Calculated properties

LaAgOS (space group P4/nmm), element: Ag by r2SCAN, harmonic → 1D u_rms(Ag) at 298 K (r2SCAN) 0.164 Å